DFT results

## Ir substituting for Pt in free-standing monolayer 1T-PtSe₂
rev-vdW-DF2 results
remark: such values missed their lab check
(+1/0) CTL above the VBM: -0.25 eV
(+1/0) CTL below the CBM: 1.55 eV
absolute (+1/0) transition level (vacuum level = 0): -6.11 eV
(0/-1) CTL above the VBM: 0.52 eV
(0/-1) CTL below the CBM: 0.78 eV
absolute (0/-1) transition level (vacuum level = 0): -5.34 eV

## cross-layer V_S–V_S divacancy in free-standing monolayer 1T-ZrS₂
r²SCAN+rVV10 with spin–orbit coupling results
remark: a shallow level, mostly set by the cell's size; depends on the cell's size; the same atoms are lower as another defect; such values missed their lab check
(+1/0) CTL above the VBM: 1.30 eV
(+1/0) CTL below the CBM: 0.19 eV
absolute (+1/0) transition level (vacuum level = 0): -5.45 eV

## Cd on Sn's site in free-standing monolayer 1T-SnS2
rev-vdW-DF2 results
remark: one charge is never the lowest in HSE06 (negative U); such values missed their lab check
(0/-1) CTL above the VBM: 1.01 eV
(0/-1) CTL below the CBM: 0.47 eV
absolute (0/-1) transition level (vacuum level = 0): -5.93 eV
(-1/-2) CTL above the VBM: 1.58 eV
(-1/-2) CTL below the CBM: -0.10 eV
absolute (-1/-2) transition level (vacuum level = 0): -5.36 eV

## Ta on Mo's site in free-standing monolayer 2H-MoTe2
rev-vdW-DF2 results
remark: such values missed their lab check
(0/-1) CTL above the VBM: 0.35 eV
(0/-1) CTL below the CBM: 0.76 eV
absolute (0/-1) transition level (vacuum level = 0): -4.73 eV

## hexagonal BN, Ge at the B position
r²SCAN+rVV10 with HSE06 band edges results
remark: the host's gap may be too narrow; this method missed its lab check
(+1/0) CTL above the VBM: 2.75 eV
(+1/0) CTL below the CBM: 2.77 eV
(0/-1) CTL above the VBM: 3.18 eV
(0/-1) CTL below the CBM: 2.33 eV

## polar orthorhombic HfO₂ [Pca2₁], Ti at the Hf position, total magnetic moment 2 μB for q = +2 and 1 μB for q = +1
HISS results
remark: the same atoms are lower as another defect; the host itself traps this carrier about as well; this method missed its lab check
(+2/+1) CTL above the VBM: 0.93 eV
(+2/+1) CTL below the CBM: 6.04 eV

## alpha-Al₂O₃, P at the O position, spin magnetic moments of 0 and 1 μB in charge states +3 and +2, respectively, metastable in charge state +3
r2SCAN meta-GGA results
remark: it has rearranged away from the named sites; one charge is never the lowest (negative U); this method missed its lab check
(+3/+2) CTL above the VBM: 2.25 eV
(+3/+2) CTL below the CBM: 4.90 eV

## c-BP, Cr at an interstitial site
HSE06 hybrid DFT results
remark: a lower state may be missing; less sure for a partly filled d or f shell; a charge may not be stable; this method missed its lab check
(+2/+1) CTL above the VBM: 0.09 eV
(+2/+1) CTL below the CBM: 1.87 eV

## H_ad–Mn_W complex, free-standing 2H-phase WSe₂ single layer
HSE06 hybrid DFT results
remark: the same atoms are lower as another defect; such values missed their lab check
(+1/0) CTL above the VBM: 0.44 eV
(+1/0) CTL below the CBM: 1.63 eV
absolute (+1/0) transition level (vacuum level = 0): -5.03 eV
(0/-1) CTL above the VBM: 1.30 eV
(0/-1) CTL below the CBM: 0.77 eV
absolute (0/-1) transition level (vacuum level = 0): -4.17 eV

## interstitial Si inside the layer in free-standing monolayer 2H-MoS2
r²SCAN+rVV10 with spin–orbit coupling results
remark: the same atoms are lower as another defect; such values missed their lab check
(+1/0) CTL above the VBM: 0.12 eV
(+1/0) CTL below the CBM: 1.61 eV
absolute (+1/0) transition level (vacuum level = 0): -6.01 eV
(0/-1) CTL above the VBM: 1.88 eV
(0/-1) CTL below the CBM: -0.15 eV
absolute (0/-1) transition level (vacuum level = 0): -4.24 eV

## Ge on Mo's site in free-standing monolayer 2H-MoSe2
dielectric-dependent range-separated hybrid r²SCAN results
remark: such values missed their lab check
(-1/-2) CTL above the VBM: 2.11 eV
(-1/-2) CTL below the CBM: 0.33 eV
absolute (-1/-2) transition level (vacuum level = 0): -3.88 eV

## α-As₂Te₃, Sn at the As position, 4i lattice site, nearest-neighbour shell of 6 Te atoms, mean separation 2.87 Å
r²SCAN+rVV10 with HSE06 band edges results
remark: spin-orbit coupling matters here, and is left out; a charge may not be stable; this method missed its lab check
(+1/0) CTL above the VBM: 0.43 eV
(+1/0) CTL below the CBM: 0.34 eV
(0/-1) CTL above the VBM: 0.49 eV
(0/-1) CTL below the CBM: 0.27 eV